{"compound": "reaction Ru(PhEt)(chd)* → Ru(PhEt)* + chd* on Ru(0001)", "system": "PhEt: ethylbenzene, chd: 1,3-cyclohexadiene", "method": "rev-vdW-DF2", "remark": "this method puts whole depositions too far uphill", "ΔE of reaction with adsorbates at infinite separation [eV]": -2.22}
{"compound": "gaseous GaMe2Cl", "system": "name: chlorodimethylgallium", "method": "ωB97X-D3(BJ)", "r(Ga-C) (center to ligand) [Å]": 1.953, "Ga–Cl separation [Å]": 2.170, "C–Ga–C angle [deg]": 133, "smallest angle between Ga–C and Ga–Cl bonds at the same Ga atom [deg]": 113, "widest C–Ga–Cl angle [deg]": 114}
{"compound": "SiMe3(NMe2) adsorbed on bare NiSi(010), in the setting Pnma, whose b is the shortest axis", "system": "coverage 0.89 per nm², intact", "method": "r2SCAN+rVV10", "remark": "not checked against measurements; the thin slab distorts; the surface is metastable, as it has a lower form", "energy of adsorption, negative when adsorption is favorable [eV]": -1.55}
{"compound": "clean GaAs(110)", "system": "reaction Zn(CH3)2(g) → ZnCH3* + CH3* (dissociative adsorption; ZnCH3 goes to the As atom and CH3 to the Ga atom) at two bonded surface atoms (bare Ga and bare As), 1.35 nm² cell", "method": "rev-vdW-DF2//r2SCAN+rVV10", "remark": "not checked against measurements", "adsorption energy prior to reaction, negative for binding [eV]": -0.28, "reaction energy with the separated reactants as the zero of energy, to the product [eV]": -1.08}
{"compound": "methyl-functionalized amorphous SiO2 (model of SiOCH) with 2.8 Si-CH3/nm² and 1.4 OH/nm²", "system": "reaction O-H* + Ru(PhEt)(Et-chd) → O-Ru(PhEt)(Et-chd·H)* (Ru(PhEt)(Et-chd) = (1-ethyl-1,4-cyclohexadiene)(ethylbenzene)ruthenium) at a full inhibitor layer of (dimethylamino)trimethylsilane (bound by SiMe3(NMe2) + H* → SiC3H9* + C2H7N; 0.7 per nm²), 1.45 nm² cell, gas at 10 Pa", "method": "transition-state theory on r2SCAN+rVV10", "remark": "not checked against measurements; a spectator ligand has slipped on or left its metal; crowded by its periodic images; one patch of a glass that a learned potential made; the product can fall back, so it assumes a further step that takes 1 s; the slab may have a lower form; with estimated vibrations", "log10 of the net turnover frequency in s⁻¹ at 150 °C, neglecting competing reactions": -19.6, "log10 of the net turnover frequency in s⁻¹ at 250 °C, neglecting competing reactions": -16.6, "log10 of the net turnover frequency in s⁻¹ at 350 °C, neglecting competing reactions": -16.2}
{"compound": "InGaZnO4 (amorphous, bare surface)", "system": "Si atom (bonded to H and 3 C) of intact adsorbed SiHMe3, coverage 0.86 per nm²", "method": "PBEsol ΔSCF on r2SCAN+rVV10 geometries", "remark": "not checked against measurements; one small patch, and a learned potential made the glass; at best metastable, as a reacted form is lower", "core-level Si 2p3/2 binding-energy shift (relative to Si bonded to H and 3 C in gaseous SiHMe3) [eV]": 0.53}
{"compound": "gaseous ZnEt(iPr)", "system": "name: ethyl(isopropyl)zinc", "method": "ωB97M-V//ωB97X-D3(BJ)", "proportion of C 2p character in the vertically ionised molecular orbital [%]": 76, "proportion of H 1s character in the vertically ionised molecular orbital [%]": 14, "proportion of C 2s character in the vertically ionised molecular orbital [%]": 5, "fraction of the vertically ionized orbital outside the occupied free-atom shells [%]": 4, "r_rms (ionized orbital, vertical ionization) [Å]": 2.3}
{"compound": "interstitial O in amorphous Ga2O3", "system": "at a site where it rests at charge 0 as a peroxide ion, with O bonded to Ga at 1.95 Å, Ga at 2.10 Å, and O bonded to Ga at 1.93 Å, Ga at 2.01 Å", "method": "HSE06", "remark": "a learned potential made the glass; not checked against measurements, and a related check on crystals missed; one site in one model", "(0/2−) transition level above the valence band [eV]": 2.02}